Simulation summary

compound  case  theory  remark  result
the reaction CH3CH(CH3)OH* → CH3CH(CH2)OH* + H* on Ru(0001) precovered with 11.8 F per nm²  1.02 nm² cell  harmonic transition-state theory on r2SCAN+rVV10//rev-vdW-DF2  the same calculation in rev-vdW-DF2 missed its lab check on clean surfaces' barriers; the barrier may be too high, as the path starts above the reactants' lowest state; any barrier to entering the layer is left out; may be too fast, as any rise to the separated fragments isn't counted  log10 of the reaction probability per collision from the gas (300 °C, if the layer doesn't block it) -2.5
the reaction IrCp(CO)2* → IrCp(CO)* + CO* on Ir(100)  -  harmonic transition-state theory on optB88-vdW//rev-vdW-DF2  the same calculation in rev-vdW-DF2 missed its lab check on barriers; it probably has a faster way to split; no saddle, as the path falls straight to the products  log10 of the reaction probability per collision from the gas (300 °C) 0.0